DFT results

formula; case; functional; remark; net per-cycle Ru growth at 400 °C [atoms/nm²]
thermal ALD of Ru on Ru(0001) from RuCl4, then CH3CH2I, then H2; doses: 10 Pa for 2 s then 100 Pa for 10 s then 100 Pa for 10 s, with 5 s purges; a mean-field microkinetic model on r2SCAN+rVV10//rev-vdW-DF2 (worse than guessing on published processes); "this model missed its lab check; the precursor may be bound too weakly, as this method favours another spin; unlimited, CVD-like growth from an endless supply of gas; the outcome rests on a by-product's vapour pressure, which is very unsure"; 3.0